Mn4Fe3RuNi4Ga4 [P-43m] by PBEsol -> density 8.918 g/cm³, mean distance to the nearest neighbour 2.450 Å, lattice constant a 5.714 Å, mean distance from Ru to its 8 nearest neighbours 2.519 Å, mean distance from Fe to its 8 nearest neighbours 2.460 Å
SrAl₂S₄ (strontium thioaluminate) [Cccm] by r2SCAN -> density 2.704 g/cm³, mean distance to the nearest neighbour 2.374 Å, lattice constant a 5.927 Å, lattice constant b 10.56 Å, lattice constant c 10.59 Å, mean distance from Sr to its 8 nearest neighbours 3.152 Å